Task: estimate the r2SCAN+U result for ZrPdCoO6 in P2/c.
Answer: atomic volume 11.3 Å3/atom

Q: What does DFT (r2SCAN) give for the (105) surface of LiBaSr2Sc2GaAs2O5 in I-4m2 (remark: may be polar)?
A: The γ_surf is 0.93 J/m2.

Q: What does DFT (r2SCAN) give for AgRu2Ge in P-1?
A: The E_f is -0.04 eV/atom.

Task: estimate the DFT (r2SCAN) result for Ca2BaO3 in C2/m.
Answer: E_f -2.99 eV/atom